Simulation summary

Formula  Space group  Case  Theory  Result
NiAuAgIn2  P3m1  -  MACE-MPA-0 (machine-learned potential)  bulk modulus 76 GPa
GaIn<sub>5</sub>S<sub>2</sub>Se<sub>4</sub>  P3m1, #156  V<sub>S</sub><sup>×</sup> defect (site 2 of 2), periodic cell with 36 atoms  rVV10  theoretical widest gap near the Fermi level 0.408 eV; theoretical gap between filled and empty levels 0.408 eV